DFT results

formula  system  theory  remark  result
ZnO  Al-vacancy pair (Al_Zn–V_Zn), charge -1, C1 symmetry, local vibrational mode: the highest of 7 found about its light atoms, mainly a stretch of O-Al  DFT-r2SCAN  the defect has a further local mode, which wasn't calculated  share of the mode's kinetic energy (on an O 1.73 Å from the defect's Al) 0.63; share of the mode's kinetic energy (on the defect's Al) 0.34; angle of the motion from the c axis (for the defect's Al) 67 degrees
GaN  P-S pair (P_N–S_N), charge +1, C1 symmetry, local vibrational mode: the 3rd highest of 3, mainly a stretch of Ga-P, in a phonon gap  DFT-r2SCAN  -  share of the mode's kinetic energy (on the defect's P) 0.70; share of the mode's kinetic energy (on a Ga 2.20 Å from the defect's P) 0.15; share of the mode's kinetic energy (on a Ga 2.18 Å from the defect's P) 0.06; share of the mode's kinetic energy (on a nearby S) 0.05; angle of the motion from the c axis (for the defect's P) 78 degrees
InP  P-H pair (P_In–H_i), charge +1, C3v symmetry, local vibrational mode: the 9th highest of 9 found about its light atoms, 2-fold degenerate, in a phonon gap  DFT-r2SCAN  further local modes may be missing  share of the mode's kinetic energy (on a nearby In, the 3rd highest in share of 4 such) 0.04; share of the mode's kinetic energy (on a nearby In, the 4th highest in share of 4 such) 0.04
ferroelectric orthorhombic HfO2  N-Ta pair (N_O–Ta_Hf), charge +2, at a 3-fold site of O, C1 symmetry, local vibrational mode: the only one  DFT-r2SCAN  may lie within the host's longitudinal optical band  share of the mode's kinetic energy (on the defect's N) 0.42; share of the mode's kinetic energy (on an O 1.55 Å from the defect's N) 0.34
2H-WS2  C dopant on a S site, 2H polytype, at the measured lattice, charge -2, C3v symmetry, local vibrational mode: the 3rd highest of 3, mostly of atoms other than the defect's C, in a phonon gap  DFT-r2SCAN  -  share of the mode's kinetic energy (on a W 2.03 Å from the defect's C, the highest in share of 3 such) 0.28; share of the mode's kinetic energy (on a W 2.03 Å from the defect's C, the 2nd highest in share of 3 such) 0.27; share of the mode's kinetic energy (on a W 2.03 Å from the defect's C, the 3rd highest in share of 3 such) 0.26
hafnon (HfSiO4)  B-P pair (B_Si–P_Si), charge 0, Cs symmetry, local vibrational mode: the highest of 6  DFT-r2SCAN  may lie within the host's longitudinal optical band  share of the mode's kinetic energy (on the defect's P) 0.31; share of the mode's kinetic energy (on an O 1.54 Å from the defect's P, the highest in share of 4 such) 0.15; share of the mode's kinetic energy (on an O 1.54 Å from the defect's P, the 2nd highest in share of 4 such) 0.12; share of the mode's kinetic energy (on an O 1.54 Å from the defect's P, the 3rd highest in share of 4 such) 0.10; share of the mode's kinetic energy (on an O 1.54 Å from the defect's P, the 4th highest in share of 4 such) 0.10; angle of the motion from the c axis (for the defect's P) 3 degrees
hexagonal La2O3  Hf-N pair (Hf_La–N_O), charge 0, at a 4-fold site of O, C3v symmetry, local vibrational mode: the 2nd highest of 3, mainly a stretch of Hf-N  DFT-r2SCAN  -  share of the mode's kinetic energy (on an O 2.80 Å from the defect's N, the higher in share of 2 such) 0.24; share of the mode's kinetic energy (on an O 2.81 Å from the defect's N) 0.18; share of the mode's kinetic energy (on the defect's N) 0.17; share of the mode's kinetic energy (on an O 2.80 Å from the defect's N, the lower in share of 2 such) 0.17